Formula  Symmetry  Method  Incompressibility [GPa]
Cu₂HgIn₂Se₅  Cm, No. 8  MACE-MPA-0+D3(BJ) (machine-learned potential)  56
TaRu₅Al₄  P4/mmm, No. 123  PET-OMAD-S (machine-learned potential)  214